{"compound": "VMoO5", "space_group": "Cm", "method": "r2SCAN+U+rVV10", "effective density of states in the valence band at room temperature [cm^-3]": 2e+20, "valence-band separation Ev1 − Ev2 within the VBM spin channel [eV]": 1.47, "absolute energy difference between the majority- and minority-spin VBMs [eV]": 1.59}
{"compound": "NaLiMnCl6", "space_group": "P312", "method": "r2SCAN+U", "effective density of states in the valence band at room temperature [cm^-3]": 6.1e+20, "valence-band separation Ev1 − Ev2 within the VBM spin channel [eV]": 0.02, "absolute energy difference between the majority- and minority-spin VBMs [eV]": 0.06}
{"compound": "orthorhombic Na₂CaVO(PO₄)₂", "space_group": "Pnma", "method": "r2SCAN+U", "effective density of states in the valence band at room temperature [cm^-3]": 9.4e+20, "valence-band separation Ev1 − Ev2 within the VBM spin channel [eV]": 0.00, "absolute energy difference between the majority- and minority-spin VBMs [eV]": 1.09}
{"compound": "triclinic RbAg₂TiF₈", "space_group": "P1̄", "method": "DFT (r2SCAN)", "effective density of states in the valence band at room temperature [cm^-3]": 4e+20, "valence-band separation Ev1 − Ev2 within the VBM spin channel [eV]": 0.70, "absolute energy difference between the majority- and minority-spin VBMs [eV]": 0.24}